[r²SCAN] Pb6STe5 [No. 2]: calculated largest energy gap near the Fermi level = 1.012 eV, calculated HOMO-LUMO gap = 1.012 eV